Computed values

Calculations on an α-In2Se3 bilayer whose upper layer (4-fold side down) shifts laterally from BcCaB to CaAbC over an AcBbA lower layer (4-fold side up) (stacking written from the bottom layer up, anion sites capitalized) with r2SCAN+rVV10 (remark: not checked against measurements; a layer's own planes slip at some shifts, so it may keep its form only by symmetry) yield a shear domain wall energy (Frenkel-Kontorova model) of 0.670 eV/nm, a formation energy of a tensile domain wall within the FK model of 1.221 eV/nm and a tensile DW width (FK model) of 6.72 nm.
Calculations on an antiparallel-stacked PtSe2 bilayer (interlayer sliding, AbC AcB → AbC BaC) (under a normal load of 4 GPa, stacking sequence read from the bottom, uppercase = anion) with r2SCAN+rVV10 (remark: not checked against measurements) yield a shear domain wall energy (Frenkel-Kontorova model) of 1.373 eV/nm, a formation energy of a tensile domain wall within the FK model of 2.288 eV/nm and a tensile DW width (FK model) of 3.34 nm.